First-principles data

a-InZnO (In:Zn = 1:3), O atom (neighbours Zn at 1.92 Å (which has 3 O), Zn at 2.05 Å (4 O), Zn at 2.06 Å (4 O), In at 2.18 Å (5 O); 2.78 Å from the defect) at an O vacancy (charge +2; the missing O was bonded to 4 Zn; nearest metals Zn at 2.4 Å, Zn at 2.5 Å, Zn at 2.5 Å, Zn at 2.6 Å and Zn at 2.8 Å), 1 eV broadening, energies calibrated against the measured ZnO peak by LAK with a full core hole on r2SCAN geometries (remark: such values missed their lab check; a learned potential made the glass) -> O K-edge onset energy (σ = 0.25 Mb) 531.62 eV, center of gravity of the O K-edge absorption from 528 to 548 eV 538.54 eV, O K-edge NEXAFS peak position (1st of 4) 533.1 eV, hν at the 2nd of 4 O K-edge absorption maxima 538.3 eV, energy of the 3rd of 4 absorption maxima at the oxygen K edge 540.8 eV, position of the 4th of 4 absorption peaks at the O K edge 546.4 eV
a-In–Ga–Zn–O with cation ratio In:Ga:Zn = 1:1:4, O atom (neighbours Ga at 1.82 Å (which has 4 O), Zn at 1.88 Å (4 O), In at 2.21 Å (6 O)), melt-quench model no. 2, without defects, 1 eV smearing, energy calibration from the experimental ZnO peak position by LAK with a full core hole on r2SCAN geometries (remark: such values missed their lab check; a learned potential made the glass) -> O K-edge onset energy (σ = 0.25 Mb) 532.24 eV, center of gravity of the O K-edge absorption from 528 to 548 eV 538.27 eV, O K-edge NEXAFS peak position (1st of 2) 534.5 eV, hν at the 2nd of 2 O K-edge absorption maxima 544.1 eV
a-In–Ga–Zn–O with cation ratio In:Ga:Zn = 4:2:3, O atom (neighbours In at 2.08 Å (which has 4 O), In at 2.09 Å (5 O), In at 2.21 Å (6 O); 2.28 Å from the defect) at an O vacancy (charge +2; the missing O was bonded to 4 In; nearest metals In at 2.3 Å, In at 2.3 Å, In at 2.6 Å, In at 2.6 Å and In at 3.3 Å), 1 eV broadening, energies calibrated against the measured ZnO peak by r2SCAN with a full core hole (remark: such values missed their lab check; a learned potential made the glass) -> O K-edge onset energy (σ = 0.25 Mb) 531.17 eV, center of gravity of the O K-edge absorption from 528 to 548 eV 538.19 eV, O K-edge NEXAFS peak position (1st of 4) 532.5 eV, hν at the 2nd of 4 O K-edge absorption maxima 536.7 eV, energy of the 3rd of 4 absorption maxima at the oxygen K edge 539.0 eV, position of the 4th of 4 absorption peaks at the O K edge 541.0 eV
a-In–Ga–Zn–O with cation ratio In:Ga:Zn = 2:1:1, O atom (neighbours Ga at 1.94 Å (which has 5 O), Zn at 2.00 Å (5 O), In at 2.10 Å (5 O)), melt-quench model no. 1, without defects, 1 eV smearing, energy calibration from the experimental ZnO peak position by LAK with a full core hole on r2SCAN geometries (remark: such values missed their lab check; a learned potential made the glass) -> O K-edge onset energy (σ = 0.25 Mb) 531.85 eV, center of gravity of the O K-edge absorption from 528 to 548 eV 538.29 eV, O K-edge NEXAFS peak position (1st of 3) 534.2 eV, hν at the 2nd of 3 O K-edge absorption maxima 538.1 eV, energy of the 3rd of 3 absorption maxima at the oxygen K edge 543.3 eV
amorphous In2O3, O atom (neighbours In at 2.07 Å (which has 5 O), In at 2.08 Å (6 O), In at 2.09 Å (5 O)), defect-free, quenched sample 2, 1 eV broadening, energy scale calibrated to ZnO's measured peak by r2SCAN with a full core hole (remark: such values missed their lab check; a learned potential made the glass) -> O K-edge onset energy (σ = 0.25 Mb) 531.43 eV, center of gravity of the O K-edge absorption from 528 to 548 eV 538.48 eV, O K-edge NEXAFS peak position (1st of 2) 533.0 eV, hν at the 2nd of 2 O K-edge absorption maxima 538.4 eV
InGaZnO4 (amorphous), O atom (neighbours Ga at 1.84 Å (which has 4 O), Zn at 2.00 Å (4 O), Zn at 2.10 Å (5 O), Zn at 2.22 Å (5 O)), melt-quench model no. 5, without defects, 1 eV smearing, energy calibration from the experimental ZnO peak position by r2SCAN with a full core hole (remark: such values missed their lab check; a learned potential made the glass) -> O K-edge onset energy (σ = 0.25 Mb) 532.36 eV, center of gravity of the O K-edge absorption from 528 to 548 eV 538.53 eV, O K-edge NEXAFS peak position (1st of 3) 534.6 eV, hν at the 2nd of 3 O K-edge absorption maxima 541.9 eV, energy of the 3rd of 3 absorption maxima at the oxygen K edge 545.8 eV
amorphous In-Ga-Zn oxide (In:Ga:Zn = 2:1:2), O atom (neighbours In at 2.13 Å (which has 5 O), In at 2.20 Å (6 O), In at 2.22 Å (5 O), In at 2.52 Å (6 O); 2.34 Å from the defect) at an O vacancy (charge +2; the missing O was bonded to 3 In and 1 Zn; nearest metals In at 2.1 Å, Zn at 2.1 Å, In at 2.3 Å, In at 2.7 Å and In at 3.3 Å), 1 eV broadening, energy scale calibrated to ZnO's measured peak by r2SCAN with half a core hole (remark: such values missed their lab check; a learned potential made the glass) -> O K-edge onset energy (σ = 0.25 Mb) 530.70 eV, center of gravity of the O K-edge absorption from 528 to 548 eV 538.21 eV, O K-edge NEXAFS peak position (1st of 4) 532.7 eV, hν at the 2nd of 4 O K-edge absorption maxima 535.5 eV, energy of the 3rd of 4 absorption maxima at the oxygen K edge 538.5 eV, position of the 4th of 4 absorption peaks at the O K edge 542.6 eV
a-In–Ga–Zn–O with cation ratio In:Ga:Zn = 4:1:1, O atom (neighbours In at 2.06 Å (which has 5 O), In at 2.10 Å (5 O), In at 2.13 Å (5 O); 2.61 Å from the defect) at an O vacancy (charge 0; the missing O was bonded to 2 In and 2 Ga; nearest metals Ga at 1.5 Å, Ga at 1.7 Å, In at 2.3 Å, In at 2.4 Å and Ga at 3.4 Å), 1 eV broadening, energies calibrated against the measured ZnO peak by r2SCAN with a full core hole (remark: such values missed their lab check; a learned potential made the glass; the structure isn't a minimum in HSE06) -> O K-edge onset energy (σ = 0.25 Mb) 531.13 eV, center of gravity of the O K-edge absorption from 528 to 548 eV 538.18 eV, O K-edge NEXAFS peak position (1st of 2) 533.2 eV, hν at the 2nd of 2 O K-edge absorption maxima 538.3 eV
a-In–Ga–Zn–O with cation ratio In:Ga:Zn = 1:3:2, O atom (of a hydroxyl; neighbours Ga at 1.89 Å (which has 4 O), Zn at 2.10 Å (4 O); H at 0.970 Å; 0.97 Å from the defect) at interstitial H (charge +1; as a hydroxyl; nearest metals Ga at 2.3 Å, Zn at 2.4 Å, Ga at 3.3 Å, Zn at 3.3 Å and Zn at 3.4 Å), 1 eV broadening, energies calibrated against the measured ZnO peak by r2SCAN with a full core hole (remark: such values missed their lab check; a learned potential made the glass) -> O K-edge onset energy (σ = 0.25 Mb) 533.68 eV, center of gravity of the O K-edge absorption from 528 to 548 eV 539.19 eV, O K-edge NEXAFS peak position (1st of 2) 535.6 eV, hν at the 2nd of 2 O K-edge absorption maxima 542.3 eV
a-In–Ga–Zn–O with cation ratio In:Ga:Zn = 10:1:1, O atom (neighbours Zn at 1.99 Å (which has 5 O), In at 2.00 Å (5 O), In at 2.05 Å (5 O)), melt-quench model no. 2, without defects, 1 eV smearing, energy calibration from the experimental ZnO peak position by r2SCAN with a full core hole (remark: such values missed their lab check; a learned potential made the glass) -> O K-edge onset energy (σ = 0.25 Mb) 531.05 eV, center of gravity of the O K-edge absorption from 528 to 548 eV 538.70 eV, O K-edge NEXAFS peak position (1st of 5) 532.5 eV, hν at the 2nd of 5 O K-edge absorption maxima 534.6 eV, energy of the 3rd of 5 absorption maxima at the oxygen K edge 536.3 eV, position of the 4th of 5 absorption peaks at the O K edge 537.9 eV
Ga2O3 (amorphous), O atom (neighbours Ga at 1.84 Å (which has 4 O), Ga at 1.96 Å (5 O), Ga at 2.04 Å (4 O); 2.48 Å from the defect) at an O vacancy (charge 0; the missing O was bonded to 3 Ga; nearest metals Ga at 1.4 Å, Ga at 1.6 Å, Ga at 2.1 Å, Ga at 3.0 Å and Ga at 3.4 Å), 1 eV broadening, energies calibrated against the measured ZnO peak by r2SCAN with a full core hole (remark: such values missed their lab check; a learned potential made the glass) -> O K-edge onset energy (σ = 0.25 Mb) 531.91 eV, center of gravity of the O K-edge absorption from 528 to 548 eV 538.42 eV, O K-edge NEXAFS peak position (1st of 3) 533.6 eV, hν at the 2nd of 3 O K-edge absorption maxima 538.6 eV, energy of the 3rd of 3 absorption maxima at the oxygen K edge 542.8 eV
a-InGaO (In:Ga = 3:1), mean spectrum of 8 random O atoms, melt-quench model no. 3, without defects, 1 eV smearing, energy calibration from the experimental ZnO peak position by r2SCAN with a full core hole (remark: such values missed their lab check; a learned potential made the glass) -> O K-edge onset energy (σ = 0.25 Mb) 531.75 eV, center of gravity of the O K-edge absorption from 528 to 548 eV 538.26 eV, O K-edge NEXAFS peak position (1st of 2) 533.8 eV, hν at the 2nd of 2 O K-edge absorption maxima 538.4 eV
a-InZnO (In:Zn = 1:1), O atom (neighbours In at 2.15 Å (which has 5 O), In at 2.21 Å (6 O), In at 2.26 Å (6 O), In at 2.45 Å (5 O)), melt-quench model no. 2, without defects, 1 eV smearing, energy calibration from the experimental ZnO peak position by r2SCAN with half a core hole (remark: such values missed their lab check; a learned potential made the glass) -> O K-edge onset energy (σ = 0.25 Mb) 530.95 eV, center of gravity of the O K-edge absorption from 528 to 548 eV 537.88 eV, O K-edge NEXAFS peak position (1st of 2) 533.1 eV, hν at the 2nd of 2 O K-edge absorption maxima 537.5 eV
a-In–Ga–Zn–O with cation ratio In:Ga:Zn = 1:1:2, O atom (neighbours Zn at 1.84 Å (which has 3 O), Zn at 1.95 Å (4 O), Zn at 2.16 Å (5 O), In at 2.21 Å (6 O)), melt-quench model no. 1, without defects, 1 eV smearing, energy calibration from the experimental ZnO peak position by r2SCAN with a full core hole (remark: such values missed their lab check; a learned potential made the glass) -> O K-edge onset energy (σ = 0.25 Mb) 531.82 eV, center of gravity of the O K-edge absorption from 528 to 548 eV 538.70 eV, O K-edge NEXAFS peak position (1st of 3) 534.0 eV, hν at the 2nd of 3 O K-edge absorption maxima 538.0 eV, energy of the 3rd of 3 absorption maxima at the oxygen K edge 544.0 eV
a-In–Ga–Zn–O with cation ratio In:Ga:Zn = 1:2:1, O atom (neighbours Ga at 1.90 Å (which has 4 O), Zn at 1.90 Å (4 O), In at 2.10 Å (6 O), In at 2.47 Å (6 O)), melt-quench model no. 3, without defects, 1 eV smearing, energy calibration from the experimental ZnO peak position by r2SCAN with a full core hole (remark: such values missed their lab check; a learned potential made the glass) -> O K-edge onset energy (σ = 0.25 Mb) 532.32 eV, center of gravity of the O K-edge absorption from 528 to 548 eV 538.73 eV, O K-edge NEXAFS peak position (1st of 2) 534.1 eV, hν at the 2nd of 2 O K-edge absorption maxima 539.6 eV
a-In–Ga–Zn–O with cation ratio In:Ga:Zn = 5:1:3, O atom (neighbours In at 2.06 Å (which has 6 O), In at 2.07 Å (6 O), In at 2.10 Å (5 O)), melt-quench model no. 4, without defects, 1 eV smearing, energy calibration from the experimental ZnO peak position by LAK with a full core hole on r2SCAN geometries (remark: such values missed their lab check; a learned potential made the glass) -> O K-edge onset energy (σ = 0.25 Mb) 531.54 eV, center of gravity of the O K-edge absorption from 528 to 548 eV 538.32 eV, O K-edge NEXAFS peak position (1st of 2) 533.4 eV, hν at the 2nd of 2 O K-edge absorption maxima 538.1 eV
a-In–Ga–Zn–O with cation ratio In:Ga:Zn = 3:1:1, O atom (of a hydroxyl; neighbours Ga at 1.94 Å (which has 4 O), Zn at 2.06 Å (4 O); H at 0.972 Å; 0.97 Å from the defect) at interstitial H (charge +1; as a hydroxyl; nearest metals Ga at 2.4 Å, Zn at 2.7 Å, Zn at 2.8 Å, Zn at 2.9 Å and Ga at 3.0 Å), 1 eV broadening, energies calibrated against the measured ZnO peak by r2SCAN with a full core hole (remark: such values missed their lab check; a learned potential made the glass) -> O K-edge onset energy (σ = 0.25 Mb) 533.86 eV, center of gravity of the O K-edge absorption from 528 to 548 eV 539.23 eV, O K-edge NEXAFS peak position (1st of 3) 535.4 eV, hν at the 2nd of 3 O K-edge absorption maxima 537.3 eV, energy of the 3rd of 3 absorption maxima at the oxygen K edge 542.4 eV
amorphous In-Ga-Zn oxide (In:Ga:Zn = 5:1:6), O atom (of a hydroxyl; neighbours Zn at 2.09 Å (which has 4 O), In at 2.32 Å (6 O), In at 2.39 Å (5 O); H at 0.968 Å; 0.97 Å from the defect) at interstitial H (charge +1; as a hydroxyl; nearest metals Zn at 2.6 Å, In at 2.7 Å, In at 2.7 Å, In at 2.9 Å and Zn at 2.9 Å), 1 eV broadening, energy scale calibrated to ZnO's measured peak by r2SCAN with a full core hole (remark: such values missed their lab check; a learned potential made the glass) -> O K-edge onset energy (σ = 0.25 Mb) 532.71 eV, center of gravity of the O K-edge absorption from 528 to 548 eV 538.97 eV, O K-edge NEXAFS peak position (1st of 3) 534.5 eV, hν at the 2nd of 3 O K-edge absorption maxima 538.4 eV, energy of the 3rd of 3 absorption maxima at the oxygen K edge 540.8 eV
a-In–Ga–Zn–O with cation ratio In:Ga:Zn = 1:3:6, O atom (neighbours Ga at 1.86 Å (which has 4 O), Ga at 1.86 Å (4 O), Zn at 2.06 Å (4 O); 2.3 Å from the defect) at an O vacancy (charge +2; the missing O was bonded to 1 In, 1 Ga and 1 Zn; nearest metals Ga at 2.3 Å, Zn at 2.4 Å, In at 2.5 Å, Ga at 2.7 Å and Zn at 3.2 Å), 1 eV broadening, energies calibrated against the measured ZnO peak by r2SCAN with half a core hole (remark: such values missed their lab check; a learned potential made the glass) -> O K-edge onset energy (σ = 0.25 Mb) 531.93 eV, center of gravity of the O K-edge absorption from 528 to 548 eV 539.12 eV, O K-edge NEXAFS peak position (1st of 5) 534.8 eV, hν at the 2nd of 5 O K-edge absorption maxima 536.5 eV, energy of the 3rd of 5 absorption maxima at the oxygen K edge 538.9 eV, position of the 4th of 5 absorption peaks at the O K edge 541.7 eV
a-InGaO (In:Ga = 1:1), O atom (neighbours Ga at 1.86 Å (which has 5 O), Ga at 1.88 Å (6 O), In at 2.07 Å (4 O); 3.52 Å from the defect) at an O vacancy (charge 0; the missing O was bonded to 1 In and 3 Ga; nearest metals In at 1.5 Å, Ga at 1.6 Å, Ga at 2.7 Å, Ga at 2.7 Å and Ga at 3.1 Å), 1 eV broadening, energies calibrated against the measured ZnO peak by LAK with a full core hole on r2SCAN geometries (remark: such values missed their lab check; a learned potential made the glass; includes a lasting rearrangement of the glass) -> O K-edge onset energy (σ = 0.25 Mb) 532.33 eV, center of gravity of the O K-edge absorption from 528 to 548 eV 539.23 eV, O K-edge NEXAFS peak position (1st of 4) 533.9 eV, hν at the 2nd of 4 O K-edge absorption maxima 535.3 eV, energy of the 3rd of 4 absorption maxima at the oxygen K edge 539.2 eV, position of the 4th of 4 absorption peaks at the O K edge 541.9 eV